crystal, case, functional, remark, adsorption energy (negative if bound) [eV]
"SiMe3(OMe) adsorbed on Si0.5Ge0.5(100)-(2×1), with one H on each dimer atom", "coverage 0.82 per nm², intact", r2SCAN+rVV10, not checked against measurements; one random arrangement of the alloy, -0.38